Crystal  Case  Functional  Remark  E_vac − E_CBM(bulk) averaged over both faces [eV]
a free-standing (110) film of 8 cation layers cut from polar orthorhombic (Pca21) ZrO2  polar axis c, with 4 H2O taken up on each face per 37 Å² cell  one-shot HSE06 on r²SCAN+rVV10 orbitals and geometries  not checked against measurements; some molecules are loosely bound and turn easily; sensitive to the arrangement of H; the k-mesh can miss a band edge  1.94
slab model of the antipolar orthorhombic Pbca HfO2 (100) surface (free-standing, 6 cation layers)  10.0 × 5.2 × 5.0 Å cell setting, -3% equibiaxial strain, adsorbate-free  HSE06 on r²SCAN+rVV10 geometries  not checked against measurements; it may have no barrier to the lower form; only metastable; the k-mesh can miss a band edge  2.90
a free-standing (001) film of 6 cation layers cut from antipolar orthorhombic (Pbca) Hf0.5Zr0.5O2  indexed on a 10.0 × 5.2 × 5.1 Å cell, Hf and Zr in alternate planes, with 2 H2O taken up on each face per 53 Å² cell  one-shot HSE06 on r²SCAN+rVV10 orbitals and geometries  not checked against measurements; sensitive to the arrangement of H; the k-mesh can miss a band edge  1.45